Simulation summary

Task: estimate the DFT-PBE result for Mn$_{2}$Ni$_{3}$Au$_{3}$ [P$\bar{4}$m2].
Answer: magnetic moment per atom 1.2 μ_B/atom